First-principles data

Task: estimate the DFT-r2SCAN result for BaGe2Ni2 (I4/mmm, #139).
Answer: CIELAB lightness 71, a* value 9, CIE 1976 b* coordinate 6 and C* value in CIELAB color space 11